First-principles data

formula; space group; method; highest spin moment in any atom-centred sphere [Bohr magnetons]
CuCo₂P₂O₈; P1̄; r2SCAN+U; 2.59